{"formula": "4H-silicon carbide", "sg": "P6₃mc", "case": "S_Si-v_Si complex, in the most stable geometry along its diffusion pathway", "xc": "r²SCAN", "remark": "a rival form or path lies close; not checked against measurements", "relaxation volume for q = +1, EF at the VBM [Å³]": -8.7, "ΔV_rel (q = +1, EF = EC) [Å³]": -8.4}